La2ScRh3As4 in P-4m2, tetragonal / r²SCAN / mean atomic volume: 19.7 Å³ per atom
CsPb(BF4)3 in Cm, monoclinic / r²SCAN / 2p orbital population per B atom (occupied states): 0.8 / occupied B 2p band centre relative to the VBM: -4.42 eV / 2p orbital population per F atom (occupied states): 5.5 / occupied F 2p band centre relative to the VBM: -2.21 eV
Cs3VO2(SO4)2 in P2/c, monoclinic / r²SCAN / mean Cs Bader volume: 36.4 Å^3 / mean V Bader volume: 7.6 Å^3 / mean S Bader volume: 3.7 Å^3 / mean O Bader volume: 17.9 Å^3
CrPdP in P-62m, hexagonal / r²SCAN / reflectivity for light of wavelength 450 nm: 47 % / reflectivity for light of wavelength 550 nm: 48 % / reflectivity for light of wavelength 633 nm: 49 % / reflectivity for light of wavelength 650 nm: 49 %
C6H18Cl4P2Si in P21/c / r2SCAN+rVV10 shifted to the HSE06 gap / refractive index at 589 nm for light polarized at 44° to a: 1.75 / n (E ∥ b, λ = 589 nm): 1.75 / index of refraction at 589 nm for light polarized 32° from the c-axis: 1.77
CsLiPbCl6 in P312 / r2SCAN+rVV10 / calculated electronic band gap: 2.15 eV
MgZrZn17 in R3m / r²SCAN / plasma energy ħω_p: 3.79 eV / square root of the mean-square Fermi velocity: 6.34 ×10⁵ m/s / bulk resistivity × electron mean free path: 23.3 ×10⁻¹⁶ Ω m² / ħω_p,min: 3.71 eV / largest intraband plasma frequency: 3.93 eV / product of bulk resistivity and mean free path (ρ_0λ) along the optimal axis: 22.4 ×10⁻¹⁶ Ω m²
Ca2Ag3AlSn4 in P-4m2, tetragonal / r²SCAN / interband ε_2 at 3 eV: 17 / interband ε_2 at 5 eV: 4.5